First-principles data

With GGA-PBE, we obtain for hexagonal close-packed Zn ((0001) in-plane biaxial strain of +2.4%) a Drude plasma energy (mean over directions) of 8.997 eV, a Drude plasma energy (in the basal plane) of 7.637 eV, a Drude plasma energy (along c) of 11.23 eV, a resistivity times mean free path, ρλ (mean over directions) of 9.142 10⁻¹⁶ Ω m², a resistivity times mean free path, ρλ (in the basal plane) of 11.40 10⁻¹⁶ Ω m² and a resistivity times mean free path, ρλ (along c) of 6.549 10⁻¹⁶ Ω m². In experiments on unstrained Zn (P63/mmc), the plasma energy is 10.01 eV and the plasma energy is 10 eV. With r²SCAN, we obtain for HfTa3Al2C2 (space group P3m1) an elastic constant C33 of 330.8 GPa, an elastic constant C44 of 152.5 GPa, a Poisson's ratio (Hill average) of 0.223, a longitudinal speed of sound in a polycrystal of 5.708 km/s, a transverse speed of sound in a polycrystal of 3.410 km/s and an elastic Debye temperature of 458.3 K. With GW (G0W0 from PBE), we obtain for beta-Li3N (space group P63/mmc) a calculated band gap of 2.10 eV. As measured, Li3N (P6/mmm) has a band gap of 2.2 eV (300 K). Calculations on B2AlPSb2 (space group I-4m2) with GGA-PBEsol yield a calculated band gap of 0.00 eV.